When a free-standing (001) film of 6 cation layers cut from polar orthorhombic (Pca21) HfO2 (polar axis c, with 2 × (O replaced by NH) on each face per 26 Å² cell, faces named by its polarization as cut) is calculated with r2SCAN+rVV10 (remark: not checked against measurements; the film left that phase as it relaxed, and what it became depends on the search; sensitive to the arrangement of H), the vacuum level at the polarization's positive face minus that at its negative face is 0.00 eV.

When one impact of a neutral 8 eV He atom on clean W(100) surface (incident along the normal, on a line that passes 1.18 Å from W at the top and 1.37 Å from W 1.5 Å below the top, slab at 0 K, depths below the host's highest atom, negative above it) is calculated with r2SCAN molecular dynamics (remark: one trajectory, not a mean), the gain in potential energy (at 100.5 fs) is 0.74 eV.